{"compound": "In3GaPSb3", "space_group": "R3m", "system": "(11-20)-oriented surface, thickness t = 8.8 Å", "method": "DFT (PBEsol)", "valence band maximum below the vacuum level [eV]": 4.71}
{"compound": "MgAl2GeN4", "space_group": "I-42m", "method": "MGGAC", "calculated widest DOS gap near the Fermi level EF [eV]": 4.367, "calculated HOMO-LUMO energy gap ΔEHL [eV]": 4.367}
{"compound": "GeSnC3", "space_group": "Imm2", "method": "DFT (PBEsol)", "remark": "doubtful: it relaxed to a cell whose proportions differ from the given one's by over 8%", "average volume per atom [A^3/atom]": 12.0}
{"compound": "C-type yttria", "method": "r2SCAN meta-GGA", "heat of formation [eV per atom]": -3.89, "experimental value": "formation enthalpy -1905.3 kJ/mol (298 K)"}
{"compound": "Cr2Ir3B5", "space_group": "Imm2", "system": "neutral Ir-on-Cr antisite, 50-atom cell", "method": "TASK", "electronic density of states near the Fermi level (within about 0.4 eV) [states/eV per atom]": 0.457}
{"compound": "tetragonal molybdenum dioxide", "method": "r2SCAN meta-GGA", "electronic density of states near the Fermi level (within about 0.2 eV) [states/eV per atom]": 0.200, "spin polarization P close to the Fermi level [%]": 100}
{"compound": "PdFeOTe", "space_group": "P4/nmm", "system": "(100) surface, 5.8 Å film", "method": "rMS-RPBEl", "electronic density of states near the Fermi level (within about 0.2 eV) [states/eV per atom]": 0.506, "spin polarization P close to the Fermi level [%]": -20.71, "largest on-site spin moment [μ_B]": 3.395}
{"compound": "UCuSb2", "space_group": "P4/nmm", "system": "(101)-oriented surface, thickness t = 7.8 Å", "method": "DFT (PBEsol)", "mean nearest-neighbour (NN) spacing [angstrom]": 2.791, "separation of the film's two opposite outermost atomic planes [angstrom]": 6.880, "shortest interatomic distance d_min [angstrom]": 2.540}
{"compound": "Ca4Ag2InGa", "space_group": "R-3m", "system": "substitutional zinc on the gallium site (ZnGa), site fraction 1/4", "method": "r2SCAN meta-GGA", "substitution energy E_sub [eV]": 0.51}
{"compound": "Ba2Mg6Si3", "space_group": "P-62m", "method": "DFT (PBEsol)", "calculated band gap Eg [eV]": 0.00}
{"compound": "Ni5Cu2Ga", "space_group": "I4/mmm", "system": "neutral vacancy on the nickel sublattice (VNi) (next to 4 Ga and 8 Ni), 32-atom host supercell", "method": "r2SCAN meta-GGA", "electronic density of states near the Fermi level (within about 0.4 eV) [states/eV per atom]": 0.824, "spin polarization P close to the Fermi level [%]": -38.42, "net spin magnetization integrated over the cell [μ_B]": 5.371, "largest on-site spin moment [μ_B]": 0.548}
{"compound": "Cd6SSe2Te3", "space_group": "P-4m2", "system": "neutral vacancy on the selenium sublattice (VSe), 24-atom cell, μi = μi(pure element)", "method": "PET-OMat-S (machine-learned potential)", "ΔEf [eV]": 2.25}
{"compound": "BaPtIrGe2", "space_group": "I-4m2", "system": "neutral antisite platinum on the iridium sublattice (PtIr), 25-atom cell, μi = μi(pure element)", "method": "rev-vdW-DF2", "remark": "doubtful: it includes the strain energy of another functional's geometry", "ΔEf [eV]": -0.24}
{"compound": "Zr6InC", "space_group": "R-3", "system": "(11-20) surface, 4.3 Å film", "method": "r2SCAN meta-GGA", "mean nearest-neighbour (NN) spacing [angstrom]": 2.308, "separation of the film's two opposite outermost atomic planes [angstrom]": 3.243, "shortest interatomic distance d_min [angstrom]": 2.129}
{"compound": "Zr5Sn3", "space_group": "P63/mcm", "system": "substitutional cadmium on the tin site (CdSn), site fraction 1/12", "method": "DFT-LDA", "electronic density of states near the Fermi level (within about 0.4 eV) [states/eV per atom]": 0.684}
{"compound": "ScRh3B2", "space_group": "P6/mmm", "system": "neutral vacancy on the scandium sublattice (VSc), 36-atom host supercell", "method": "DFT-LDA", "electronic density of states near the Fermi level (within about 0.4 eV) [states/eV per atom]": 0.424}
{"compound": "LuSbI6", "space_group": "C2", "system": "freestanding sheet, 1L nanosheet", "method": "DFT-LDA", "calculated direct band gap [eV]": 2.698}
{"compound": "AlB2-type chromium diboride", "system": "(10-11)-oriented surface, thickness t = 3.9 Å", "method": "HSE06 hybrid DFT", "remark": "doubtful", "work function [eV]": 5.13, "experimental value": "CrB2 (P6/mmm): work function 3.36 eV (thermionic constant term, thermionic emission)"}
{"compound": "InSbSTe2", "space_group": "P1", "system": "neutral antisite antimony on the sulfur sublattice (SbS) (6-fold site), 30-atom cell, μi = μi(pure element)", "method": "MS0", "remark": "doubtful: it includes the strain energy of another functional's geometry", "ΔEf [eV]": 1.11}
{"compound": "Sn2CdSeTe2", "space_group": "C2", "method": "DFT (PBEsol)", "electronic density of states near the Fermi level (within about 0.4 eV) [states/eV per atom]": 0.241}
{"compound": "MgZr2In", "space_group": "P4/mmm", "system": "Pb substituting for Mg, 1 in 8", "method": "HSE06 hybrid DFT", "remark": "doubtful: it includes the strain energy of another functional's geometry", "substitution energy E_sub [eV]": -0.54}
{"compound": "LaRh2", "space_group": "P63/mmc", "system": "(10-10)-oriented surface, thickness t = 13.9 Å", "method": "MS-B86bl", "work function [eV]": 2.49}
{"compound": "CaAuP", "space_group": "P63/mmc", "system": "(11-20)-oriented surface, thickness t = 6.3 Å", "method": "HSE06 hybrid DFT", "conduction band minimum below the vacuum level [eV]": 3.85}
{"compound": "YAlGeO5", "space_group": "Pbam", "system": "F substituting for O (next to 2 Ge), 1 in 20", "method": "DFT-LDA", "remark": "doubtful: the moment doesn't fit the electron count, so bands are partly filled on this k-mesh", "net spin magnetization integrated over the cell [μ_B]": 0.520, "largest on-site spin moment [μ_B]": 0.064}
{"compound": "Y5PdAl4", "space_group": "P4/mmm", "system": "(110) surface, 10.0 Å film", "method": "HSE06 hybrid DFT", "work function [eV]": 3.33}
{"compound": "UScS3", "space_group": "Cmcm", "system": "substitutional cadmium on the scandium site (CdSc), site fraction 1/6", "method": "DFT (PBEsol)", "a-axis lattice constant [angstrom]": 3.668, "b-axis lattice constant [angstrom]": 12.12, "length of lattice vector c [angstrom]": 8.919, "mean distance between the dopant and its 6 nearest neighbours [angstrom]": 2.616, "relative change in volume per atom [%]": 1.026}
{"compound": "ScZrSnC", "space_group": "P-3m1", "system": "neutral Sn vacancy, 32-atom cell", "method": "r2SCAN+SOC", "electronic density of states near the Fermi level (within about 0.4 eV) [states/eV per atom]": 0.404}
{"compound": "Ca2Ni3As4", "space_group": "P4mm", "system": "substitutional lead on the arsenic site (PbAs) (5-fold site), site fraction 1/16", "method": "HSE06 hybrid DFT", "remark": "doubtful: it includes the strain energy of another functional's geometry", "substitution energy E_sub [eV]": 1.14}
{"compound": "Ga7P4As3", "space_group": "Cm", "system": "neutral vacancy on the gallium sublattice (VGa) (site 6 of 7), 42-atom cell, μi = μi(pure element)", "method": "DFT-LDA", "remark": "doubtful: it includes the strain energy of another functional's geometry", "ΔEf [eV]": 4.17}
{"compound": "W5Ir4Ni", "space_group": "P4/mmm", "system": "(101)-oriented surface, thickness t = 10.8 Å", "method": "r2SCAN meta-GGA", "mean nearest-neighbour (NN) spacing [angstrom]": 2.619, "separation of the film's two opposite outermost atomic planes [angstrom]": 10.00, "shortest interatomic distance d_min [angstrom]": 2.507}
{"compound": "In8Te3Se2S3", "space_group": "Cm", "system": "neutral vacancy on the tellurium sublattice (VTe) (site 1 of 3), 48-atom host supercell", "method": "DFT (PBEsol)", "electronic density of states near the Fermi level (within about 0.4 eV) [states/eV per atom]": 0.367}
{"compound": "MgZn3Se2S2", "space_group": "Cmm2", "method": "rev-vdW-DF2", "remark": "doubtful: it includes the strain energy of another functional's geometry", "heat of formation [eV per atom]": -0.92}